Q: What does DFT-r2SCAN give for diruthenium phosphide (space group Pnma)?
A: The net magnetic moment is 0.00 μB/atom.